Formula & System & Method & Remark & Mean reaction energy (from zero up to this coverage) [eV] & Mean reaction energy (from 1.6 per nm² up to this coverage) [eV] \\
\hline
fluorinated anatase TiO$_{2}$(001) (4.7 nm⁻² terminal F) after O→F exchange of 2.3 O nm⁻², 2 F per O & reaction O(surface) + 2 HF(g) → 2 F(surface) + H2O(g), 1.28 nm² supercell & HSE06//r2SCAN+rVV10 & not checked against measurements; a rebuilt layer, which a real surface needn't reach & -1.12 & -1.10 \\